Simulation summary

a free-standing (001) film of 6 cation layers cut from polar orthorhombic (Pca21) ZrO2, polar axis c, with 1 × (O replaced by 2 Cl) on each face per 27 Å² cell, faces named by its polarization as cut by r²SCAN on r²SCAN+rVV10 geometries (remark: not checked against measurements; the film left that phase as it relaxed, and what it became depends on the search; rough, as the bare film leaves this phase) -> energy change from the bare film (per O replaced by 2 Cl, taking up HCl and giving off H2O, negative if favorable) -0.962 eV
free-standing (001) slab of polar orthorhombic (Pca21) HfO$_2$ with 6 cation layers, c-axis polarization, 26 Å² cell, 1 H$_2$O added to each surface, 1 H⁺ relocated from the positively poled to the negatively poled surface by r²SCAN on r²SCAN+rVV10 geometries (remark: not checked against measurements; rough, as the bare film leaves this phase) -> energy change from the bare film (per cell, taking up H2O, negative if favorable) -2.647 eV
freestanding (100)-oriented tetragonal Hf$_{0.5}$Zr$_{0.5}$O$_2$ (P42/nmc) thin film with a thickness of 8 cation layers, Miller indices referred to a 3.6 × 3.6 × 5.2 Å cell, alternating Hf and Zr planes, 1 H$_2$O adsorbed per 37 Å² cell on each surface by PBEsol on r²SCAN+rVV10 geometries (remark: the same calculation in r2SCAN+rVV10 missed its lab check; it may have no barrier to the lower form; rough, as the bare film leaves this phase; only metastable) -> energy change from the bare film (per H2O taken up, negative if favorable) -1.322 eV